Computed values

Formula, Symmetry, Functional, Remark, Highest Γ-point phonon frequency [cm^-1]
LaB12Pb, P4/mmm, MACE-MPA-0 (machine-learned potential), without LO-TO splitting, 1191